crystal  method  remark  decadic logarithm of the forward rate coefficient in s⁻¹ at 200 °C  decadic logarithm of the forward rate coefficient in s⁻¹ at 300 °C  decadic logarithm of the forward rate coefficient in s⁻¹ at 400 °C  log10(k_rev/s⁻¹) at 300 °C, per site at unit coverages
Ni(CH₃)Cl(a) → NiCl(a) + CH₃(a) on the nickel (111) surface  harmonic transition-state theory on optB88-vdW//rev-vdW-DF2  the same calculation in rev-vdW-DF2 missed its lab check on barriers  8.0  8.8  9.4  10.6